[rev-vdW-DF2] Mo(acac)2(ad) → Mo(acac)(ad) + acac(ad) on the (321) face of molybdenum, acac: acetylacetonate (remark: an earlier saddle may be higher): breaking Mo-C bond distance at the TS = 2.74 Å, imaginary frequency of the transition state (magnitude, rigid slab) = 61 cm^-1, net QTAIM charge on the adsorbate in the transition state = -1.76 e, ΔE_ZPE‡ for the forward reaction = 0.03 eV
[r2SCAN ΔSCF on r2SCAN+rVV10 geometries] Ru(0001), with a quarter layer of O in hcp hollows (2×2), I atom (bonded to Ti) of intact adsorbed TiI4, coverage 0.99 per nm² (remark: its lab check passed, but had no case like this; partly dissociated, with a bond stretched by over 18%; at best metastable, as a reacted form is lower; a bond of the surface opens): EB(I 3d5/2) (EF = 0, calibrated to one experimental line) = 618.75 eV